First-principles data

When a neutral Ti-on-Sr antisite in tetragonal SrTiO3 (I4/mcm) (40-atom cell) is calculated with r2SCAN (remark: doubtful: the moment doesn't fit the electron count, so bands are partly filled on this k-mesh), the total spin magnetic moment of the cell is 0.613 μB and the highest spin moment of any atom is 0.900 μB.